First-principles data

YCu4Zn2 in I4/mmm | r²SCAN | E$_{form}$: -0.24 eV per atom
CaY2O4 in Cmcm | LDA (remark: doubtful: it includes the strain energy of another functional's geometry) | E$_{form}$: -3.70 eV per atom
GaAlPAs in P3m1 | PBEsol+D3 (remark: doubtful: it includes the strain energy of another functional's geometry) | E$_{form}$: -0.42 eV per atom
Zr$_3$N$_2$ in Immm | HSE06 (remark: doubtful: it includes the strain energy of another functional's geometry) | E$_{form}$: -1.55 eV per atom
Ca4Co3NiO4 in Fmmm | PBEsol | E$_{form}$: -1.38 eV per atom
ZnHfN$_2$ in R$\bar{3}$m | PET-OMAD-S (machine-learned potential) | E$_{form}$: -1.02 eV per atom
InGaAl4Sb6 in Cm | PBEsol+D3 (remark: doubtful: it includes the strain energy of another functional's geometry) | E$_{form}$: -0.10 eV per atom
Cu$_2$TlAlS$_4$ in I$\bar{4}$ | HSE06 | E$_{form}$: -0.62 eV per atom
Ca$_3$N$_2$ in C2/m | PET-MAD-S 1.6 (machine-learned potential) | E$_{form}$: -0.93 eV per atom [expt.: Ca3N2 (Ia-3): formation enthalpy -435 kJ/mol, or -0.902 eV/atom (298 K)]
Pt$_2$Fe$_2$NiSi$_2$ in Cm | r²SCAN | E$_{form}$: -0.38 eV per atom
Mo$_6$C$_2$AsP in Amm2 | LDA (remark: doubtful: it includes the strain energy of another functional's geometry) | E$_{form}$: -0.19 eV per atom
MnRh$_6$Cd$_3$In$_2$ in Cmmm | PBEsol | E$_{form}$: -0.18 eV per atom
MnNi$_2$Al$_3$ in P4/mmm | LDA (remark: doubtful: it includes the strain energy of another functional's geometry) | E$_{form}$: -0.54 eV per atom
TiTaNi2Al4 in Pmm2 | PBEsol | E$_{form}$: -0.33 eV per atom
Ni5AsTeSe in Cmcm | r2SCAN+D3(BJ) | E$_{form}$: -0.24 eV per atom
Te$_4$O$_9$ in R$\bar{3}$ | PBEsol (remark: doubtful: it includes the strain energy of another functional's geometry) | E$_{form}$: -0.81 eV per atom
HgGa$_2$Te$_2$Se$_2$ in P1 | vdW-DF3-opt1 (remark: doubtful: it includes the strain energy of another functional's geometry) | E$_{form}$: -0.34 eV per atom
ScHfN in P3m1 | PBEsol | E$_{form}$: -1.33 eV per atom
Cs$_2$ZnSnTe$_2$Se$_2$ in C2 | PET-OMat-S (machine-learned potential) | E$_{form}$: -0.74 eV per atom
ZnInPO in Pmc2$_1$ | PBEsol | E$_{form}$: -0.73 eV per atom
CsRbGeCl$_3$Br in Amm2 | rSCAN (remark: doubtful: it includes the strain energy of another functional's geometry) | E$_{form}$: -1.63 eV per atom
ScSe5 in Cmcm | r2SCAN+rVV10+SOC (remark: doubtful: it includes the strain energy of another functional's geometry) | E$_{form}$: -0.70 eV per atom
AgCuO$_2$ in P2$_1$/c | PBEsol | E$_{form}$: -0.38 eV per atom
CsCaI$_3$ in R$\bar{3}$c | PBEsol+D3 (remark: doubtful: it includes the strain energy of another functional's geometry) | E$_{form}$: -2.12 eV per atom